the gas-phase ion-pair formation e⁻ + AlH3(NHMe2) → AlH2(NHMe2)⁺ + H⁻ + e⁻ was studied in ωB97M-V//ωB97X-D3(BJ) (remark: not checked against measurements), where its thermochemical threshold at 0 K equals 8.24 eV.